Calculated properties

| Crystal | System | Functional | Remark | Net Pt growth per cycle (100 °C) [atoms/nm²] |
|---|---|---|---|---|
| thermal ALD of Pt on Pt(111) using Pt(acac)2 and N<sub>2</sub>O | doses: 10 Pa for 2 s then 100 Pa for 10 s, with 5 s purges, acac: acetylacetonate | a mean-field microkinetic model on r2SCAN+rVV10//rev-vdW-DF2 (worse than guessing on published processes) | this model missed its lab check; the model has no sink for the precursor's carbon, so any that stays limits growth; no growth of Pt, with solid C favoured; that may be false, as this functional puts deposition too far uphill | 0.00 |